DFT results

When Y5GaSi2 [I4/mcm, #140] is calculated with r2SCAN meta-GGA, the second-order elastic constant C11 is 130 GPa, the second-order elastic constant C12 is 14.9 GPa, the second-order elastic constant C13 is 46.2 GPa, the second-order elastic constant C33 is 97.8 GPa, the second-order elastic constant C44 is 48.8 GPa and the second-order elastic constant C66 is 36.2 GPa.